Formula & Space group & System & Theory & Remark & Result \\
\hline
Bi$_2$NiO$_6$ & Pnnm, no. 58 & - & r2SCAN+U & - & vibrational free energy (50 K) 61 meV/atom; vibrational free energy (100 K) 59 meV/atom; vibrational free energy (200 K) 49 meV/atom; vibrational free energy (298 K) 32 meV/atom; vibrational free energy (600 K) -59 meV/atom; vibrational free energy (1000 K) -236 meV/atom \\
CaGe2VO7 & C2 & - & r2SCAN+U and HSE06 & signs depend on the cell's orientation & piezoelectric stress coefficient (e14) 1.25 C/m²; piezoelectric stress coefficient (e16) 0.11 C/m²; piezoelectric stress coefficient (e21) -0.10 C/m²; piezoelectric stress coefficient (e22) -0.48 C/m²; piezoelectric stress coefficient (e23) -0.58 C/m²; piezoelectric stress coefficient (e25) 0.25 C/m² \\
CuAuF$_4$ & P-1, no. 2 & - & r²SCAN & without LO-TO splitting & top optical phonon 512 cm⁻¹ \\
Ag2CdSiTe2Se2 & C2 & electrons & r2SCAN + SOC & The undoped crystal's own electrons and holes change the coefficient by 10 μV/K or more up to 10¹⁸ per cm³ at 900 K, and the second set's often at heavier doping and lower temperature too. Those values hang on the gap, and on giving electrons and holes the same relaxation time. r2SCAN usually makes a gap too narrow. HSE06 gives these bands a gap of 1.18 eV & highest power factor over relaxation time (300 K) 1.9 ×10¹⁰ W/(m K² s); highest power factor over relaxation time (600 K) 8.6 ×10¹⁰ W/(m K² s); highest power factor over relaxation time (900 K) 20 ×10¹⁰ W/(m K² s) \\